Simulation summary

r²SCAN with the gap of HSE06, with independent particles predicts that ordered Mg0.75Cd0.25Te (space group Pmn21) has an optical constant k of the film at 248 nm of 1.58 and a film RI at 248 nm of 3.08.